Simulation summary

Q: What does r2SCAN give for the point defect H(i) in Rh (Fm-3m) (ground-state configuration, H adjacent to 6 Rh)?
A: The shortest hydrogen-rhodium distance is 1.94 angstrom and the separation of the hydrogen atom from the closest ideal H-neighboring rhodium lattice site is 1.90 angstrom.

Q: What does r2SCAN give for the point defect H(i) in AlRh (Pm-3m) (ground-state configuration, H adjacent to 2 Rh)?
A: The shortest hydrogen-rhodium distance is 1.64 angstrom and the separation of the hydrogen atom from the closest ideal H-neighboring rhodium lattice site is 1.49 angstrom.